Computed values

r2SCAN meta-GGA predicts that Tl2S (P6_3mc, hexagonal) has a heat of formation of -0.43 eV atom⁻¹. As measured, Tl2S (anti-CdI2 type) has a formation enthalpy of -97 kJ/mol. an independent-particle absorption spectrum (r2SCAN+D4, shifted to HSE06's gap) gives TiOCl2 (Immm, orthorhombic) a high-frequency dielectric constant ε∞ in the independent-particle approximation of 4.84, a long-wavelength birefringence in the independent-particle approximation of 0.399, a n(0) (IPA) of 2.20, an Abbe no. of 11.3 and a calculated absorption onset relative to the band gap of 0.24 eV. r2SCAN+D4 gives Li4SeBr2 (R3m) a static dielectric constant κ of 7.4. r2SCAN, of the electrons alone predicts that K2AuAs (Cmcm, orthorhombic) has an optical refractive index of 2.528. r2SCAN meta-GGA predicts that Sr3Ca2Ge3 (I4cm, tetragonal) has a majority-minus-minority spin polarisation of the current of 0.0 %, a lowest Drude plasma frequency in any crystal direction of 0.57 eV, a maximum plasma frequency over all directions of 1.42 eV, a resistivity × mean free path (ρλ) of 87.6 10⁻¹⁶ Ω m², a product of bulk resistivity and mean free path along the most favourable axis of 62.6 10⁻¹⁶ Ω m² and a resistivity scaling figure of merit ρ0 × λ (worst axis) of 438.6 10⁻¹⁶ Ω m². r2SCAN+rVV10 gives GaSeCl (Pnnm, orthorhombic) a mass per unit volume of 4.07 g/cm³, an energy above the convex hull of competing phases of -44 meV per atom and an E_coh of 3.39 eV atom⁻¹. Measurements on GaSeCl (phase not stated) find a density of 3.54 g/cm³. r2SCAN+rVV10 predicts that HgTi2Si2N5 (R-3m, rhombohedral) has an atomic volume of 11.6 A^3/atom. r2SCAN meta-GGA gives Cs3Na2TaO5 (Cc, monoclinic) a heat of formation of -2.06 eV atom⁻¹. r2SCAN meta-GGA predicts that NbPd (P4/mmm, tetragonal) has an atomic volume of 16.1 A^3/atom. r2SCAN+rVV10 gives Tl3SeCl (Cmcm, orthorhombic) a mass per unit volume of 7.48 g/cm³, an energy above the convex hull of competing phases of 117 meV per atom and an E_coh of 2.85 eV atom⁻¹. HSE06 hybrid DFT gives AlSnSbO6 (P312, trigonal) a calculated smallest valence-to-conduction band separation at the same k-point of 3.55 eV. r2SCAN+U predicts that NaCoF3 (Cmcm, orthorhombic) has a heat of formation of -2.62 eV atom⁻¹.